DFT results

ZnLiCsO2 (P3m1) | DFT-r2SCAN | formation enthalpy: -1.58 eV atom⁻¹
Al3Ga5N7P (P3m1) | mBEEF (remark: doubtful: it includes the strain energy of another functional's geometry) | formation enthalpy: -0.78 eV atom⁻¹
YAgK2I6 (R3) | DFT-PBEsol | formation enthalpy: -1.36 eV atom⁻¹
BaSrCa2Zn2Te6 (Amm2) | PET-OMAD-S (machine-learned potential) | formation enthalpy: -1.24 eV atom⁻¹
CdNaCsS2 (P3m1) | WC | formation enthalpy: -0.94 eV atom⁻¹
Y2SeS2 (C2/c) | PET-OMat-S (machine-learned potential) | formation enthalpy: -2.03 eV atom⁻¹
ZnAg2GeS3Te (Cm) | DFT-r2SCAN | formation enthalpy: -0.38 eV atom⁻¹
TiCs2IBr4Cl (I4mm) | r2SCAN+D3(BJ)-ATM | formation enthalpy: -1.92 eV atom⁻¹
LaInSiGe (P3m1) | DFT (LDA) | formation enthalpy: -0.47 eV atom⁻¹
ScLaRb2S4 (P-3m1) | DFT-r2SCAN | formation enthalpy: -2.06 eV atom⁻¹
SnRbP (R3m) | RPA@r2SCAN | formation enthalpy: -0.41 eV atom⁻¹
Hf3S4Se2 (P31m) | rev-vdW-DF2 | formation enthalpy: -1.67 eV atom⁻¹
ZnAu2GeS3Te (Cm) | SevenNet-0 (machine-learned potential) (remark: doubtful: it relaxed to a cell whose proportions differ from the given one's by over 8%) | formation enthalpy: -0.26 eV atom⁻¹
delta-TaNO | RPA@r2SCAN | formation enthalpy: -1.93 eV atom⁻¹
NbHf2Se6 (R-3) | vdW-DF-cx | formation enthalpy: -1.14 eV atom⁻¹
Au3CaB (P-6m2) | DFT-PBEsol | formation enthalpy: -0.10 eV atom⁻¹
Cd2SeTe (Pmmn) | DFT-HSE06 | formation enthalpy: -0.47 eV atom⁻¹
Pb2BaF6 (Immm) | SevenNet-0 (machine-learned potential) | formation enthalpy: -2.87 eV atom⁻¹
Ba2LaSbO6 (C2/m) | DFT-r2SCAN | formation enthalpy: -2.86 eV atom⁻¹
PtMn3C (P-4m2) | DFT-HSE06 (remark: doubtful) | formation enthalpy: -0.24 eV atom⁻¹
Sr2SeF2 (I4/mmm) | DFT-HSE06 (remark: doubtful: it includes the strain energy of another functional's geometry) | formation enthalpy: -3.30 eV atom⁻¹
Bi4Mg4RbCs3 (I4mm) | DFT-r2SCAN | formation enthalpy: -0.63 eV atom⁻¹
SnZrRaBaO6 (F-43m) | DFT-r2SCAN | formation enthalpy: -3.01 eV atom⁻¹
Al3GaAs4 (P2/m) | DFT (LDA) (remark: doubtful: it includes the strain energy of another functional's geometry) | formation enthalpy: -0.20 eV atom⁻¹
AgAuCaSr (Amm2) | DFT-r2SCAN | formation enthalpy: -0.56 eV atom⁻¹
PtPdSr2 (R3m) | WC | formation enthalpy: -0.56 eV atom⁻¹
Zr3LuN4 (Cmmm) | MACE-MPA-0 (machine-learned potential) | formation enthalpy: -1.81 eV atom⁻¹
AlIn6N7 (R3m) | PET-OMat-S (machine-learned potential) | formation enthalpy: -0.12 eV atom⁻¹
TaScCa2O6 (P4/mmm) | MACE-MPA-0 (machine-learned potential) | formation enthalpy: -3.21 eV atom⁻¹
K3AuO (Pm-3m) | DFT (LDA) | formation enthalpy: -0.80 eV atom⁻¹
InSnRbBr6 (P312) | optPBE-vdW | formation enthalpy: -1.30 eV atom⁻¹
WNb (Pm-3m) | AM05 | formation enthalpy: -0.02 eV atom⁻¹